DFT results

With MACE-MPA-0 (machine-learned potential), we obtain for LiAgB2Se4 [I-4, #82] (remark: without LO-TO splitting) a maximum zone-center phonon frequency (no LO-TO splitting) of 535 cm^-1.
With HISS, we obtain for IrAuCu2 [R3m, #160] a cell volume per atom of 13.9 Å^3/atom.
With Stillinger-Weber (force field), we obtain for Hg5S2SeTe2 [I-4m2, #119] a cell volume per atom of 28.9 Å^3/atom.
Calculations on ZrWIr6 [P4/mmm, #123] with PET-OMat-S (machine-learned potential) yield a lowest q = 0 optical phonon frequency ν_opt (minus sign if imaginary) of 107.6 cm^-1.
With HSE06, we obtain for HfPd4Au [F-43m, #216] a lowest q = 0 optical phonon frequency ν_opt (minus sign if imaginary) of -49.41 cm^-1.
With HSE06, we obtain for SrAg2PbS4 [I-42m, #121] a formation energy of -0.61 eV atom⁻¹.
With r²SCAN, we obtain for Al4NPAs2 [P-42m] (+2% biaxial strain in the (001) plane, other dimensions held) (remark: without LO-TO splitting) a maximum zone-center phonon frequency (no LO-TO splitting) of 469 cm^-1.
Calculations on TaNb3C2As2 [P3m1, #156] (on the lattice of TaNb3C2P2) with HSE06 yield a calculated E_g of 0.00 eV.
Calculations on spinel CdIn2O4 [Fd-3m, #227] with GGA-PBEsol yield a calculated E_g of 0.97 eV.
Calculations on ordered PbSe0.75Te0.25 [Cmmm, #65] with r²SCAN yield a cell volume per atom of 30.8 Å^3/atom.
Calculations on GaB2N2P [I-4m2, #119] with r²SCAN yield a directionally averaged hole effective mass (harmonic mean) of 0.344 m₀.
With r²SCAN, we obtain for Ga3BP4 [R3m] (+1% uniaxial strain along [0001]) a lowest q = 0 optical phonon frequency ν_opt (minus sign if imaginary) of 74.12 cm^-1.
Calculations on CaPt6B2 [P6/mmm, #191] with optB86b-vdW yield a formation energy of -0.54 eV atom⁻¹.
Calculations on Heusler Co2MnTi with LDA yield a N(E) within ~0.2 eV of E_F of 0.631 states/eV per atom, an average v_F of 2.693 10⁵ m/s, a near-E_F spin polarization of 4.23 % and a maximum local spin moment of 2.760 μB.
With GGA-PBEsol, we obtain for Ca2Zn5O7 [R3m, #160] (remark: without LO-TO splitting) a maximum zone-center phonon frequency (no LO-TO splitting) of 621 cm^-1.
With r²SCAN, we obtain for BaAuSn [P6_3/mmc, #194] a lattice parameter along the a axis of 4.715 Å, a cell parameter along the c axis of 10.00 Å, a density ρ of 7.813 g cm⁻³, a mean nearest-neighbour distance of 3.047 Å, a shortest center-to-vertex distance in the Ba coordination polyhedron of 3.696 Å and a longest Ba bond length in the first coordination shell of 3.696 Å.